DFT results

WGe [P213], under uniaxial strain of -4.5% in the [111] direction, other dimensions fixed by r²SCAN → minimum optical phonon frequency ω_min at the Γ point (imaginary modes negative) 92.08 cm-1
In2MnHgF6 [Fm-3m] by r²SCAN → total magnetic moment per atom 0.30 μ_B/atom